Calculated properties

1. MgAg2GeSe4 [I-4], -0.8% strain applied along the [100] axis: DFT-LDA energy relative to the unstrained cell 0.157 meV/atom, uniaxial stress, positive in tension -0.258 GPa